First-principles data

## BaMgS2O8 in R-3, Nb substituting for S, 1 in 8
GGA-PBEsol results
net spin moment of the cell: 1 μB
largest spin moment on one atom: 0.174 μB

## rhombohedral KNbO3 in R3m, Se substituting for O, 1 in 21
r²SCAN results
lattice constant c: 7.261 Å
mean distance from the doped site to its 2 nearest neighbours: 2.614 Å
change in volume per atom: 10.48 %